Calculated properties

Task: estimate the r²SCAN+rVV10 with HSE06 band edges result for the CaF2(111) [Fm-3m]/MgGeP2(110) [I-42d] interface.
Answer: valence offset (film less substrate) -5.05 eV and conduction offset (film less substrate) 2.36 eV

Task: estimate the r²SCAN+rVV10 with HSE06 band edges result for the MgTe(10-10) [P6_3mc]/MgB4(100) [Pnma] interface.
Answer: valence offset (film less substrate) -1.49 eV and conduction offset (film less substrate) 0.947 eV

Q: What does r²SCAN give for Ca2Hf3O8 [#12]?
A: The density is 6.75 g/cm³, the energy above competing phases is 62 meV/atom and the cohesive energy is 7.16 eV/atom.

Q: What does r²SCAN give for Ta3O [#12]?
A: The density is 15.85 g/cm³, the energy above competing phases is 126 meV/atom, the cohesive energy is 7.65 eV/atom and the states at Fermi level is 0.37 per eV per atom.

Q: What does r²SCAN give for PbZn8Sn3O16 [P2]?
A: The energy of formation is -1.62 eV per atom.

Q: What does r²SCAN+rVV10 give for TiO2(101) [P4_2/mnm] deposited on MoS2(0001) [P6_3/mmc]?
A: The work of separation is 0.375 J/m², the shortest distance across is 2.96 Å and the interface dipole is 0.190 eV.

Task: estimate the r²SCAN+rVV10 result for F-43m GaSb(110) on P63/mmc BN(0001).
Answer: work of separation 0.219 J/m², shortest distance across 3.59 Å and interface dipole 0.206 eV

Task: estimate the r²SCAN+rVV10 with HSE06 band edges result for the MoS2(0001) [P6_3/mmc]/InSe(0001) [P6_3/mmc] interface.
Answer: valence offset (film less substrate) 0.172 eV and conduction offset (film less substrate) 0.497 eV

Task: estimate the r²SCAN+rVV10 result for Ti5Si3(10-10) [P6_3/mcm] deposited on BeSe(110) [F-43m] (remark: this method failed a lab check: work of separation).
Answer: work of separation 1.89 J/m²

Task: estimate the r²SCAN+U result for Na2FeAlO4 [#7].
Answer: largest atomic moment 3.79 μB, magnetisation 0.00 T and lead of parallel spins over the best other order -1 meV per magnetic atom

Task: estimate the r²SCAN+rVV10 result for Fm-3m AgBr(100) on Pmn21 Te2SO7(010).
Answer: work of separation 0.191 J/m², shortest distance across 2.54 Å and interface dipole 0.382 eV

Task: estimate the r²SCAN+rVV10 result for Cm InGa3N4(010) [wurtzite (11-20)] on Cmc21 Bi2GeO5(100).
Answer: work of separation 2.51 J/m², shortest distance across 1.90 Å and interface dipole -0.788 eV